PBEsol on HSE06 geometries gives the (H<sub>i</sub>–Ti<sub>Hf</sub>) defect complex in o-hafnium dioxide in Pca2<sub>1</sub>, orthorhombic (charge -2, spin 1/2, about C1 symmetry, nucleus: Hf with 7 O at 2.05 to 2.29 Å, 3.39 Å from the atom with the most spin) (remark: hardly checked against measurements for such a metal; the electron may be partly the host's own; the isotropic part lacks core polarization) an isotropic hyperfine coupling constant of ¹⁷⁷Hf of 7.21 MHz and an axial part (A∥ − A<sub>iso</sub>)/2 of the ¹⁷⁷Hf hyperfine tensor of 0.24 MHz.